Q: What does GGA-PBE give for the Ti2GaSi (010) surface (space group Pmc21, no. 26) (film thickness 5.1 Å)?
A: The surface energy σ is 1.97 J m-2.

Task: estimate the PET-OMat-S (machine-learned potential) result for the Ni2Cu3 (001) surface (space group C2/m, no. 12) (film thickness 7.9 Å).
Answer: surface energy σ 2.39 J m-2